Simulation summary

formula, space group, system, functional, mean radial shift ⟨Δr⟩ of the defect's first neighbours (negative if inward) [Å], maximum host-atom displacement Δr_max [Å]
TaMo3Se7Te, P3m1, "neutral Se vacancy (site 2 of 7), 36-atom cell", r²SCAN+rVV10, 0.270, 0.534